crystal, space group, theory, remark, ω_max(Γ) [cm-1]
TaNi4, I4/m, MACE-MPA-0 (machine-learned potential), without LO-TO splitting, 209
MnPd2Ga, I4/mmm, DFT-PBEsol, without LO-TO splitting, 229